## Sc4NiCaO8 (R3m, no. 160)
r2SCAN+U results
B/G: 3.09
v_l: 7.55 km s⁻¹
shear-wave speed c_s: 3.59 km s⁻¹
average speed of sound: 4.04 km s⁻¹
T_Debye: 518 K
minimum lattice thermal conductivity: 1.5 W m-1 K-1

## Ga2Rh3Ni3 (Pmmm, no. 47)
DFT-r2SCAN results
remark: metallic, and in good metals electrons carry most of the heat
B/G: 2.90
v_l: 5.44 km s⁻¹
shear-wave speed c_s: 2.64 km s⁻¹
average speed of sound: 2.97 km s⁻¹
T_Debye: 380 K
minimum lattice thermal conductivity: 1.1 W m-1 K-1

## Pd5B (P21/c, no. 14)
DFT-r2SCAN results
remark: metallic, and in good metals electrons carry most of the heat
B/G: 3.96
v_l: 4.61 km s⁻¹
shear-wave speed c_s: 2.01 km s⁻¹
average speed of sound: 2.27 km s⁻¹
T_Debye: 281 K
minimum lattice thermal conductivity: 0.83 W m-1 K-1

## Mn3GeO4 (Pmn21)
r2SCAN+U results
B/G: 5.54
v_l: 4.83 km s⁻¹
shear-wave speed c_s: 1.84 km s⁻¹
average speed of sound: 2.09 km s⁻¹
T_Debye: 259 K
minimum lattice thermal conductivity: 0.82 W m-1 K-1

## ZnPt12O16 (Fm-3)
DFT-r2SCAN results
remark: metallic, and in good metals electrons carry most of the heat
B/G: 3.54
v_l: 5.11 km s⁻¹
shear-wave speed c_s: 2.32 km s⁻¹
average speed of sound: 2.61 km s⁻¹
T_Debye: 337 K
minimum lattice thermal conductivity: 1.0 W m-1 K-1

## B2 RhHf
DFT-r2SCAN results
remark: metallic, and in good metals electrons carry most of the heat
B/G: 9.39
v_l: 4.00 km s⁻¹
shear-wave speed c_s: 1.22 km s⁻¹
average speed of sound: 1.39 km s⁻¹
T_Debye: 160 K
minimum lattice thermal conductivity: 0.54 W m-1 K-1
experiment: RhHf (phase not stated): Debye temperature 270 K (calorimetric, annealed 3 h at 1600 C)

## Y2CSb (P63/mmc, no. 194)
DFT-r2SCAN results
remark: metallic, and in good metals electrons carry most of the heat
B/G: 1.93
v_l: 5.11 km s⁻¹
shear-wave speed c_s: 2.83 km s⁻¹
average speed of sound: 3.15 km s⁻¹
T_Debye: 334 K
minimum lattice thermal conductivity: 0.76 W m-1 K-1

## MgCu2O4 (I41/a, no. 88)
DFT-r2SCAN results
B/G: 2.04
v_l: 6.70 km s⁻¹
shear-wave speed c_s: 3.65 km s⁻¹
average speed of sound: 4.07 km s⁻¹
T_Debye: 570 K
minimum lattice thermal conductivity: 1.7 W m-1 K-1

## Na2GeS3 (P21/c, no. 14)
DFT-r2SCAN results
B/G: 1.67
v_l: 3.88 km s⁻¹
shear-wave speed c_s: 2.24 km s⁻¹
average speed of sound: 2.49 km s⁻¹
T_Debye: 259 K
minimum lattice thermal conductivity: 0.57 W m-1 K-1

## RuSbO4 (P21/c, no. 14)
DFT-r2SCAN results
B/G: 2.22
v_l: 7.20 km s⁻¹
shear-wave speed c_s: 3.82 km s⁻¹
average speed of sound: 4.27 km s⁻¹
T_Debye: 567 K
minimum lattice thermal conductivity: 1.6 W m-1 K-1

## TeSe2 (R-3m, no. 166)
r2SCAN+rVV10 results
B/G: 2.02
v_l: 2.97 km s⁻¹
shear-wave speed c_s: 1.62 km s⁻¹
average speed of sound: 1.81 km s⁻¹
T_Debye: 177 K
minimum lattice thermal conductivity: 0.37 W m-1 K-1

## BaGaO4B (Pccn, no. 56)
DFT-r2SCAN results
B/G: 3.19
v_l: 4.75 km s⁻¹
shear-wave speed c_s: 2.23 km s⁻¹
average speed of sound: 2.51 km s⁻¹
T_Debye: 299 K
minimum lattice thermal conductivity: 0.82 W m-1 K-1

## CePt3B (P4mm)
DFT-r2SCAN results
remark: metallic, and in good metals electrons carry most of the heat
B/G: 2.71
v_l: 4.21 km s⁻¹
shear-wave speed c_s: 2.09 km s⁻¹
average speed of sound: 2.35 km s⁻¹
T_Debye: 275 K
minimum lattice thermal conductivity: 0.72 W m-1 K-1

## Mo3Sc (Immm, no. 71)
DFT-r2SCAN results
remark: metallic, and in good metals electrons carry most of the heat
B/G: 2.72
v_l: 5.75 km s⁻¹
shear-wave speed c_s: 2.85 km s⁻¹
average speed of sound: 3.20 km s⁻¹
T_Debye: 374 K
minimum lattice thermal conductivity: 0.98 W m-1 K-1

## tantalum dioxychloride (Cmcm, no. 63)
r2SCAN+rVV10 results
B/G: 1.56
v_l: 4.37 km s⁻¹
shear-wave speed c_s: 2.57 km s⁻¹
average speed of sound: 2.85 km s⁻¹
T_Debye: 338 K
minimum lattice thermal conductivity: 0.84 W m-1 K-1

## Lu4Ca3O9 (R3, no. 146)
DFT-r2SCAN results
B/G: 2.46
v_l: 5.44 km s⁻¹
shear-wave speed c_s: 2.79 km s⁻¹
average speed of sound: 3.13 km s⁻¹
T_Debye: 383 K
minimum lattice thermal conductivity: 1.0 W m-1 K-1

## Co2Ni2Ir5 (C2/m)
DFT-r2SCAN results
remark: metallic, and in good metals electrons carry most of the heat
B/G: 2.03
v_l: 5.24 km s⁻¹
shear-wave speed c_s: 2.86 km s⁻¹
average speed of sound: 3.18 km s⁻¹
T_Debye: 404 K
minimum lattice thermal conductivity: 1.1 W m-1 K-1

## In8ZnAg3 (Pm-3m, no. 221)
DFT-r2SCAN results
remark: metallic, and in good metals electrons carry most of the heat
B/G: 3.17
v_l: 3.15 km s⁻¹
shear-wave speed c_s: 1.49 km s⁻¹
average speed of sound: 1.67 km s⁻¹
T_Debye: 173 K
minimum lattice thermal conductivity: 0.41 W m-1 K-1

## BiSrO2Cl (Cmcm, no. 63)
DFT-r2SCAN results
B/G: 2.51
v_l: 3.41 km s⁻¹
shear-wave speed c_s: 1.74 km s⁻¹
average speed of sound: 1.95 km s⁻¹
T_Debye: 213 K
minimum lattice thermal conductivity: 0.52 W m-1 K-1

## ordered Ba0.5Ca0.5GaSi (P63/mmc, no. 194)
DFT-r2SCAN results
remark: metallic, and in good metals electrons carry most of the heat
B/G: 1.27
v_l: 5.18 km s⁻¹
shear-wave speed c_s: 3.21 km s⁻¹
average speed of sound: 3.54 km s⁻¹
T_Debye: 365 K
minimum lattice thermal conductivity: 0.77 W m-1 K-1

## half-Heusler SnIrTi
DFT-r2SCAN results
remark: metallic, and in good metals electrons carry most of the heat
B/G: 3.72
v_l: 4.59 km s⁻¹
shear-wave speed c_s: 2.04 km s⁻¹
average speed of sound: 2.31 km s⁻¹
T_Debye: 255 K
minimum lattice thermal conductivity: 0.66 W m-1 K-1

## HfAu2Te3 (C2/m, no. 12)
r2SCAN+rVV10 results
B/G: 2.34
v_l: 2.81 km s⁻¹
shear-wave speed c_s: 1.47 km s⁻¹
average speed of sound: 1.64 km s⁻¹
T_Debye: 163 K
minimum lattice thermal conductivity: 0.36 W m-1 K-1

## ZnNiGaO4 (C2/c)
r2SCAN+U results
B/G: 2.44
v_l: 6.98 km s⁻¹
shear-wave speed c_s: 3.59 km s⁻¹
average speed of sound: 4.03 km s⁻¹
T_Debye: 555 K
minimum lattice thermal conductivity: 1.7 W m-1 K-1

## Zn2MgSc2 (P4/mbm, no. 127)
DFT-r2SCAN results
remark: metallic, and in good metals electrons carry most of the heat
B/G: 1.58
v_l: 5.62 km s⁻¹
shear-wave speed c_s: 3.30 km s⁻¹
average speed of sound: 3.66 km s⁻¹
T_Debye: 403 K
minimum lattice thermal conductivity: 0.93 W m-1 K-1